First-principles data

| Crystal | Space group | Case | experiment | Method | Computed bandgap [eV] |
|---|---|---|---|---|---|
| K5CoSeO2 | P4/mmm | - | - | MS-PBEl | 0.73 |
| Pt$_{2}$CoNiGe$_{2}$ | P$\bar{4}$m2 | - | - | PBEsol | 0.00 |
| TaNbWMo | F-43m | +1.5% uniaxial strain along [001] | - | HISS | 0.00 |
| B$_{5}$N$_{3}$As$_{2}$ | Cm | biaxially strained by -1% in the (001) plane | - | PBEsol | 0.00 |
| In3Ga5Se5S3 | P3m1 | -1.5% biaxial strain in the (0001) plane | - | HSE06+D3(BJ) | 2.00 |
| SrPbHf$_{2}$O$_{6}$ | Imm2 | - | - | WC | 3.41 |
| CaMgPH | R$\bar{3}$m | biaxially strained by +2% in the (0001) plane | - | PBEsol | 1.09 |
| FePt$_{3}$Ni$_{8}$ | P2/m | biaxially strained by -1.5% in the (100) plane | - | PBEsol | 0.00 |
| ZrNi$_{2}$In$_{5}$ | I4/mmm | biaxially strained by +1.5% in the (001) plane | - | LAK | 0.00 |
| Pt$_{4}$NiCuGa$_{2}$ | P4/mmm | - | - | HSEsol | 0.00 |
| La$_{2}$Zn$_{5}$Ga$_{3}$ | P$\bar{4}$m2 | - | - | LDA | 0.00 |
| Ti$_{5}$MoRu$_{4}$ | P4/mmm | - | - | HSE06 | 0.00 |
| palmierite-type Ba$_{3}$Nb$_{2}$O$_{8}$ | - | biaxially strained by +1% in the (0001) plane | - | r²SCAN | 5.22 |
| fcc Ru | - | biaxially strained by -0.5% in the (111) plane | unstrained Ru (phase not stated): band gap = 0 eV (a metal, no gap) | PBEsol | 0.00 |
| Pb2HgO2Cl2 | C2/m | -1.2% biaxial strain in the (010) plane | - | HSE06 | 3.08 |
| C$_{6}$H$_{6}$In$_{2}$Br$_{2}$Se$_{4}$ | P$\bar{1}$ | at p = 1 GPa | - | CAM-B3LYP+SOC | 6.61 |
| PdAg$_{5}$ | Cmmm | - | - | PBEsol+DMFT | 0.00 |
| LiCrO$_{2}$ | C2/m | - | - | PBEsol | 1.29 |
| PtFe$_{4}$Ni$_{3}$ | C2 | +3% [100] uniaxial strain | - | HSE06 | 0.00 |
| Mg2La2Sb2P | I4/mmm | - | - | r²SCAN | 0.00 |
| Ta$_{2}$Mo$_{5}$ | C2/m | - | - | HSE06 | 0.00 |
| FeCoNi$_{4}$ | Pmmm | - | - | PBEsol+DMFT | 0.00 |
| MgAs4O8 | P-1 | - | - | LDA | 1.26 |
| β-BBO (BaB$_{2}$O$_{4}$) | - | - | band gap = 6.2 eV (direct) | r2SCAN+D3(BJ) | 5.46 |